Calculated properties

Compound, Case, Functional, Remark, Result
parallel bilayer of WSi2N4 on MoSi2N4 sliding from AbBcBbA BcCaCcB to AbBcBbA CaAbAaC stacking, "stacking written from the bottom layer up, anion sites capitalized, lattice mismatch fully accommodated by strain", optB86b-vdW, not checked against measurements, peak interlayer shear stress (out of AbBcBbA CaAbAaC stacking) 478 MPa
bilayer of PtSSe (Se-Pt-S from the bottom) on GaS sliding from AbbA BaC to AbbA CbA stacking, "stacking written from the bottom layer up, anion sites capitalized, lattice mismatch fully accommodated by strain", DFT (LDA), not checked against measurements, peak interlayer shear stress (out of AbbA BaC stacking) 323 MPa
bilayer of GaSe-type Ga2SSe (Se-Ga-Ga-S from the bottom) on ZrS2 sliding from AbC AbbA to AbC BccB stacking, "stacking written from the bottom layer up, anion sites capitalized, lattice mismatch fully accommodated by strain", DFT (LDA), not checked against measurements, peak interlayer shear stress (out of AbC AbbA stacking) 479 MPa